Compound, Case, Theory, Remark, Result
cyclo[CH2CHCHCHCHCH] adsorbed on Ru(0001) precovered with 9.8 O per nm², slab area 1.02 × 10⁻¹⁴ cm² per cell, optB88-vdW//rev-vdW-DF2, the same calculation in rev-vdW-DF2 missed its lab check on clean surfaces; an adsorbed state may be short-lived, reaction energy of formation from gaseous CH₄ and gaseous H₂ 5.05 eV; adsorption energy penalty vs. the clean surface (positive = weaker binding) 1.00 eV
RhCl adsorbed on Rh(111) precovered with 6.0 N per nm², 1.01 nm² cell, optB88-vdW//rev-vdW-DF2, the same calculation in rev-vdW-DF2 missed its lab check on clean surfaces; the layer has a lower arrangement that the search missed, formation energy referenced to solid Rh and gas-phase HCl and H₂ 0.04 eV; adsorption energy penalty vs. the clean surface (positive = weaker binding) -0.08 eV
Mo((CH3)3CN)2 adsorbed on Mo(321), -, optB88-vdW//rev-vdW-DF2, the same calculation in rev-vdW-DF2 missed its lab check, "reaction energy to form it from solid molybdenum and gaseous CH₄, NH₃ and H₂ 1.92 eV"
low-density amorphous InGaZnO₄ (mass density 4.75 g/cm³) containing an F_i defect, "fluoride site at q = -1, bond lengths F–In 2.14 and 2.22 Å, F–Ga 2.34 Å, E_F at the CBM, relative to ½F₂", HSE06 hybrid DFT, a learned potential made the glass; not checked against measurements; one site in one model, E_f (q = -1) -3.84 eV
adsorbed CHCC(C)CHCHC on Ir(211), -, RPBE//rev-vdW-DF2, the same calculation in rev-vdW-DF2 missed its lab check, reaction energy of formation from gaseous CH₄ and gaseous H₂ 9.33 eV